orthorhombic YAl2N3 [No. 36], uniaxially strained by +2% along [010]; DFT (PBEsol); longest Y bond length in the first coordination shell: 2.387 angstrom; average Poisson strain: -0.686 %
MnP-type PdSi [Pnma], +0.8% biaxial strain in the (010) plane; DFT (r2SCAN); density of states within about 0.2 eV of the Fermi energy: 0.237 states/eV per atom